| crystal | symmetry | method | result |
|---|---|---|---|
| BaAgAu4Sn2 intermetallic | R-3m, no. 166 | r²SCAN | electric field gradient V_zz at Ba -1.23 ×10²¹ V/m²; electric field gradient asymmetry η at the barium nucleus 0.00; magnitude of C_Q(Ba) 7.02 MHz; highest NQR transition frequency for Ba 3.51 MHz; electric field gradient V_zz at Ag 4.41 ×10²¹ V/m²; electric field gradient asymmetry η at the silver nucleus 0.00 |
| C16H13Br2NO | P21/m, no. 11 | r2SCAN+rVV10 | mean C Bader volume 9.7 Å³; mean H Bader volume 6.1 Å³; mean O Bader volume 16.7 Å³; mean N Bader volume 14.0 Å³; mean Br Bader volume 36.5 Å³ |
| BaSrIn6 | Pmm2 | r²SCAN | cell volume per atom 30.4 A^3/atom |
| chromium manganese aluminum carbide (CrMnAlC) | P-3m1, no. 164 | r²SCAN | 2p orbital population per C atom (occupied states) 3.2; normalized first moment of the occupied C 2p projected density of states about E_F -5.35 eV |